First-principles data

MnFeAl2 (P4/mmm) / LDA / electronic density of states near the Fermi level (within about 0.2 eV) 0.877 states/eV per atom / average Fermi velocity 2.613 10⁵ m/s / spin polarization near the Fermi level -46.16 % / largest atomic spin magnetic moment 2.000 Bohr magnetons